PBEsol run on SrZnO2 in R-3m finished: c13 = 51.92 GPa, c33 = 191.0 GPa, c44 = 3.60 GPa, VRH Poisson's ratio = 0.400